Crystal & System & Theory & Remark & Result \\
\hline
gaseous CdF2 & name: cadmium difluoride & G0W0@ωB97X-D3(BJ)//ωB97X-D3(BJ) & - & binding energy of occupied level 1, counted from the highest, with levels of like energy grouped 13.2 eV \\
substrate-free HfO₂ film 6 cation layers thick, cut parallel to the (1̄11) plane of the monoclinic P21/c crystal & with 2 H2O taken up on each face, doped with 2 N for O and 1 O vacancy per 44 Å² cell, dopants in the outermost cation layer & PBEsol on r²SCAN+rVV10 geometries & not checked against measurements & E_sol (NH₃ in, H₂O out) 1.099 eV per N \\
reaction Ru(PhEt)* → Ru* + PhEt* on Ru(10-11) & PhEt: ethylbenzene & rev-vdW-DF2 & DFT didn't follow the whole path & Ru–C distance in the transition state, breaking bond 2.13 Å; magnitude of the TS imaginary frequency with the slab atoms held fixed 32 cm^-1; q_Bader(ads) at the TS -0.08 e; zero-point vibrational energy correction to the forward reaction barrier -0.09 eV \\
α-cristobalite SiO2(101) with 4.9 single silanols per nm² & band of the Si-O stretch of OH bonded to Si (mixed with the bend of OH bonded to Si; motion of the slab's own bonds; 6 modes per cell) at the reacting site before the step O-H* + SiMe2(NMe2)2 → O-SiMe(NMe2)2* + CH4, 1.6 nm² cell & PBEsol & not checked against measurements & infrared intensity per cell for polarization perpendicular to the surface 380 km/mol \\
attack of aqueous F⁻, accompanied by NH₄⁺, on SiGe (modeled by the GeH₃-SiH₃ cluster) with rupture of the Ge–Si bond & direct reaction with 1 M pre-associated etchant without forming an adduct, 3 extra explicit solvent waters & PBE0-D3(BJ)/SMD//B3LYP-D4 & this method missed its lab check; the change with temperature is unreliable; rough, as its top isn't a saddle; ωB97M-V's barriers for Ge and SiGe are far above those from measured etch rates & log10(k_Eyring/s⁻¹) per bond at 80 °C with 1 mol/L pre-associated etchant -13.2 \\
4H-SiC & Mg dopant on a Si site paired with a Cl dopant on a C site, 4H polytype, charge -1, on the C site with 4 Si at 1.88 to 1.90 Å and the Si site with 4 C at 1.88 to 1.89 Å, atom: Si with 3 C at 1.85 Å and 3 Si at 2.46 to 2.48 Å, 2.6 Å from the defect & r²SCAN ΔSCF & such values missed their lab check; the frozen core may make Si's shifts 10 to 20% too large & Si 2p BE shift referenced to the same crystallographic site in the pristine host -1.43 eV; Si 2p binding energy minus its site-averaged value in the defect-free lattice -1.45 eV; Si 2p initial-state CLS vs. the equivalent site in defect-free bulk -0.97 eV; ΔEB(Si 2p) due to final-state effects (vs. the same site in the pristine host) -0.46 eV \\
reaction Cu(P(CH3)3)(Cp)* → Cu(cyclo[CCHCHCHCH])(P(CH3)3)* + H* on Al/Cu-terminated θ-CuAl2(101) & - & harmonic transition-state theory on optB88-vdW//rev-vdW-DF2 & the same calculation in rev-vdW-DF2 missed its lab check on barriers & log10 of the reverse reaction rate per site in s⁻¹ at unit coverages and 300 °C 1.4; log10 of the reaction probability per incident gas molecule at 300 °C 0.0 \\
ZrO₂ in the tetragonal P42/nmc phase with 6.25% lanthanum and 6.25% tantalum substitution on the cation sublattice & εxx = εyy = -2% referred to the polar phase's (001) plane, this phase's own lowest-energy orientation, one SQS realization, Zr₂₈La₂Ta₂O₆₄ & LDA & not checked against measurements & calculated band-gap energy (counting any defect levels) 3.76 eV \\
aqueous [RuO₂(H₂PO₄)(OH)(H₂O)] complex & trigonal bipyramidal, singlet, ligand bound by 1 phosphoryl O, protonated at phosphoryl O ×2; ligand, in any protonation state: phosphate & B3LYP-D4/C-PCM with no outer waters & a closed shell was kept, though an open one is lower & highest harmonic frequency 3772 cm^-1 \\
chlorine-terminated silicon (111) surface (one Cl per topmost atom) after replacing 2.6 chlorine atoms per square nanometer with fluorine & recoil ejection of F from the surface, 1.15 nm² slab at 0 K, F launched along the outward normal from 0.45 Å below the top atom, 1 bond to substrate Si & PBEsol on r²SCAN geometries & the same calculation in r2SCAN missed its lab check on differences between elements' cohesive energies & rigid dissociation energy for loss of neutral F (no atoms relaxed) 6.09 eV \\
reaction Ni(EtCp)2* → Ni(cyclo[C(CHCH3)CHCHCHCH])(EtCp)* + H* on Ni/Si-terminated NiSi(111) precovered with 1.3 (EtCp) per nm² & supercell area of 1.54 nm² & RPBE//rev-vdW-DF2 & any barrier to entering the layer is left out & ETS relative to the gas-phase reactant 0.54 eV \\
reaction cyclo[C(CHCH₂)CCCHCH]* → cyclo[C(CHCH)CCCHCH]* + H* on Al-terminated NiAl(100) & - & rev-vdW-DF2 & not checked against measurements & ΔE_rxn (species adsorbed separately) -0.18 eV \\
Sn silicate Sn-O scission by HF₂⁻ (SnF₃-OSi(OH)₃ cluster, aqueous phase) & 3 extra explicit H2O, [etchant] = 1 M, incoming ligand coordinates to the metal first & ωB97M-V/C-PCM//B3LYP-D4 & this method missed its lab check; the change with temperature is unreliable; the metal has fewer neighbors than in many solids, so may react far more easily than its film; the metal may hold too few waters; ωB97M-V's barriers on metals are below measured ones; forms with a further bridge, which can be much lower, were left out & lg(k/s⁻¹) per bond from Eyring theory at 80 °C and c(etchant) = 1 mol/L 4.3 \\
a-La₂O₃ & reaction La-O + H2 → La-H + H-O of one molecule with one La-O bond, search over bonds of this kind, lowest result & rev-vdW-DF2 on r²SCAN+rVV10 geometries & barely checked against measurements; a learned potential made the glass; probably about 0.2 eV too low, to judge by coupled cluster on molecules; the search is unsure in glasses with a metal; not counting bonds whose product is barely a minimum; the attacked bond doesn't fully break & saddle-point energy (isolated molecule + pristine glass taken as zero) 0.18 eV \\
interstitial H in amorphous In2O3 (in cells of 150 atoms) & -1 charge state, H coordinated by three In (1.87, 2.00, 2.45 Å) and 2.48 Å from the closest O & r2SCAN & a learned potential made the glass; this method's wavenumbers just missed their lab check & highest harmonic vibrational frequency of H 1486 cm^-1; Bader charge of the hydrogen atom -0.48 e \\
pristine α-Al₂O₃(11̄02) & ordered monolayer of the phosphonic acid C10H6F17O3P (R-PO(OH)2 → RPO3H* + H*, R = 1H,1H,2H,2H-perfluorodecyl, H* on a surface anion) & optB88-vdW on rev-vdW-DF2 geometries & not checked against measurements; a small difference, which magnifies errors; at one density or more, protons moved, so the layer isn't quite the equation's product & grafting energy per additional molecule between grafting densities of 2.05 and 2.74 nm⁻² (negative = favourable) -5.4 eV; grafting energy per additional molecule between grafting densities of 2.74 and 3.08 nm⁻² (negative = favourable) -5.4 eV \\